When orthorhombic La3ZnCdSn2 in Imm2, #44 is calculated with rev-vdW-DF2 (remark: doubtful: it includes the strain energy of another functional's geometry), the enthalpy of mixing ΔH_mix from the Immm end members La3Zn2Sn2 and La3Cd2Sn2 is 2.567 meV atom⁻¹.